Computed values

Crystal	Symmetry	Case	Functional	Result
TaNb<sub>2</sub>P<sub>3</sub>	P-6m2	hafnium substituting for niobium, 1/8 substitution	DFT-PBE	lattice constant a 3.339 Å; lattice constant c 10.05 Å; mean distance from the doped site to its 6 nearest neighbours 2.593 Å; change in volume per atom 1.061 %
AlB2-type TiB<sub>2</sub>	P6/mmm	neutral vacant boron site, supercell of 24 atoms	DFT (r2SCAN)	mean outward shift of the defect site's first shell of neighbours 0.023 Å; largest shift of a host atom 0.033 Å